{"compound": "orthorhombic ZnSiN2", "space_group": "Pna21", "system": "at 300 K", "method": "r²SCAN", "upper cut-off frequency enclosing 50% of the integrated spectral thermal conductivity κ(ω) [cm^-1]": 69, "upper cut-off frequency enclosing 90% of the integrated spectral thermal conductivity κ(ω) [cm^-1]": 116}
{"compound": "LaYO2Te", "space_group": "I4mm, tetragonal", "system": "at 300 K", "method": "r²SCAN", "upper cut-off frequency enclosing 50% of the integrated spectral thermal conductivity κ(ω) [cm^-1]": 70, "upper cut-off frequency enclosing 90% of the integrated spectral thermal conductivity κ(ω) [cm^-1]": 375}
{"compound": "Sr4CrMoO8", "space_group": "C2/m", "system": "at 300 K", "method": "r²SCAN+U", "upper cut-off frequency enclosing 50% of the integrated spectral thermal conductivity κ(ω) [cm^-1]": 70, "upper cut-off frequency enclosing 90% of the integrated spectral thermal conductivity κ(ω) [cm^-1]": 338}
{"compound": "Rb3Sr2UO6", "space_group": "C2/m", "system": "at 600 K", "method": "r²SCAN+U", "upper cut-off frequency enclosing 50% of the integrated spectral thermal conductivity κ(ω) [cm^-1]": 54, "upper cut-off frequency enclosing 90% of the integrated spectral thermal conductivity κ(ω) [cm^-1]": 383}
{"compound": "MgVO3", "space_group": "Cmcm, orthorhombic", "system": "at 600 K", "method": "r²SCAN+U", "upper cut-off frequency enclosing 50% of the integrated spectral thermal conductivity κ(ω) [cm^-1]": 73, "upper cut-off frequency enclosing 90% of the integrated spectral thermal conductivity κ(ω) [cm^-1]": 491}
{"compound": "CuSc5S8", "space_group": "F-43m, cubic", "system": "at 600 K", "method": "r²SCAN", "upper cut-off frequency enclosing 50% of the integrated spectral thermal conductivity κ(ω) [cm^-1]": 43, "upper cut-off frequency enclosing 90% of the integrated spectral thermal conductivity κ(ω) [cm^-1]": 134}
{"compound": "Ba3Fe2O5Te", "space_group": "P4/mmm, tetragonal", "system": "at 300 K", "method": "r²SCAN", "upper cut-off frequency enclosing 50% of the integrated spectral thermal conductivity κ(ω) [cm^-1]": 62, "upper cut-off frequency enclosing 90% of the integrated spectral thermal conductivity κ(ω) [cm^-1]": 274}
{"compound": "BaMo2(P2O7)2", "space_group": "C2/c, monoclinic", "system": "at 300 K", "method": "r²SCAN+U", "upper cut-off frequency enclosing 50% of the integrated spectral thermal conductivity κ(ω) [cm^-1]": 60, "upper cut-off frequency enclosing 90% of the integrated spectral thermal conductivity κ(ω) [cm^-1]": 219}